Simulation summary

## bond scission of adsorbed CH3C(O)2CHC(CH3)O that gives CH3C(O)2CHC(CH2)O* and H* on ruthenium (10-11)
optB88-vdW//rev-vdW-DF2 results
remark: the same calculation in rev-vdW-DF2 missed its lab check
activation barrier from the adsorbed reactant: 0.35 eV

## bond scission of adsorbed CH2CO that gives CHCO* and H* on iridium (111)
optB88-vdW//rev-vdW-DF2 results
remark: the same calculation in rev-vdW-DF2 missed its lab check
activation barrier from the adsorbed reactant: 0.42 eV
energy of the transition state relative to the gas-phase reactant: -1.32 eV

## SiH(ads) → H(ads) + Si(ads) over Rh(111) at 7.9 nm⁻² CO precoverage, 1.01 nm² cell
RPBE//rev-vdW-DF2 results
remark: the barrier may be too high, as the path starts above the reactants' lowest state
activation barrier from the adsorbed reactant: 0.68 eV
reverse activation barrier from the separately adsorbed products: 0.40 eV

## reaction MoH2Cp2* → MoH2(Cp)* + (Cp)* on Mo(110) precovered with 11.4 O per nm², 1.75 nm² cell
optB88-vdW//rev-vdW-DF2 results
remark: the same calculation in rev-vdW-DF2 missed its lab check on clean surfaces' barriers; the layer has a lower arrangement that the search missed; the barrier may be far too high, as the path may not begin at the reactant's lowest pose
activation barrier from the adsorbed reactant: 1.73 eV
energy of the transition state relative to the gas-phase reactant: -0.10 eV